According to hybrid DFT (HSE06), interstitial H in the near-interface region of the Al$_{2}$O$_{3}$/Al$_{0.25}$Ga$_{0.75}$N(0001) system (5.0 Å into the Al0.25Ga0.75N from interface 2, the N face, (000-1), of Al0.25Ga0.75N against Al2O3, bonded to 1 Ga + 1 N at charge +1, bonded to 1 Al + 2 Ga at charge -1) (remark: one site in one model; shallow levels aren't counted) has a thermodynamically stable charge state for E$_{F}$ at the Al$_{0.25}$Ga$_{0.75}$N valence band maximum of 1 e and a stable charge q at the Al$_{0.25}$Ga$_{0.75}$N conduction-band edge Fermi level position of -1 e. According to HISS, a Ga dangling bond (backed by three N) with added H near the interface of SiO2 on the polar faces of Al0.25Ga0.75N (0.5 Å from interface 1 on the Al$_{0.25}$Ga$_{0.75}$N side, metal-face Al$_{0.25}$Ga$_{0.75}$N(0001) in contact with SiO$_{2}$) (remark: one site in one model; shallow levels aren't counted; a lower structure may be missing; the passivant doesn't stay bonded at the defect; the defect moves or rebonds away from this site) has a thermodynamically stable charge state for E$_{F}$ at the Al$_{0.25}$Ga$_{0.75}$N valence band maximum of 2 e and a stable charge q at the Al$_{0.25}$Ga$_{0.75}$N conduction-band edge Fermi level position of 0.00 e. At the hybrid DFT (HSE06) level, an N vacancy near the interface of Si$_{3}$N$_{4}$ on polar Al$_{0.25}$Ga$_{0.75}$N surfaces (0.8-Å depth in Al$_{0.25}$Ga$_{0.75}$N relative to interface 2, (000-1) (N-polar) Al$_{0.25}$Ga$_{0.75}$N face adjoining Si$_{3}$N$_{4}$, bonded to 3 Ga plus 1 Si atoms) (remark: one site in one model; shallow levels aren't counted) shows a thermodynamically stable charge state for E$_{F}$ at the Al$_{0.25}$Ga$_{0.75}$N valence band maximum of 3 e and a stable charge q at the Al$_{0.25}$Ga$_{0.75}$N conduction-band edge Fermi level position of -1 e.